Simulation summary

| Crystal | Space group | System | Theory | Electronic DOS in a window of about ±0.2 eV centered on the Fermi energy [states/eV per atom] |
|---|---|---|---|---|
| HfTiSe4 | P-3m1 | with the lattice vectors of HfTiS4 | r2SCAN+rVV10 | 0.176 |